First-principles data

compound & symmetry & system & functional & formation energy [eV per atom] \\
\hline
AlTiNS2 & P-3m1 & - & r2SCAN+rVV10 & -1.51 \\
Na2HfSiO5 & P21/c & no spin & r2SCAN & -2.99 \\